Computed values

We ran hybrid DFT (HSE06) on the Al<sub>Si</sub>–C<sub>i</sub> center in 4H-SiC [P6<sub>3</sub>mc] (4H polytype, charge 0, spin 1/2, on the quasi-cubic site of Si, about Cs symmetry, nucleus: C with 4 Si at 1.86 to 1.90 Å, 3.02 Å from the atom with the most spin, mean of 2 alike) and found that its principal ¹³C hyperfine coupling constant of smallest magnitude is 7.89 MHz, its A(¹³C) principal value (second largest in magnitude) is 7.96 MHz, its largest-magnitude principal value of the ¹³C hyperfine tensor is 13.6 MHz and its core-polarization correction to the ¹³C Fermi-contact hyperfine coupling is -1.59 MHz.